Calculated properties

PbBeGeO4 [Cm]
functional: a learned potential
E(lowest other structure from search) − E(this crystal) after MLIP-only relaxation of both: -14 meV per atom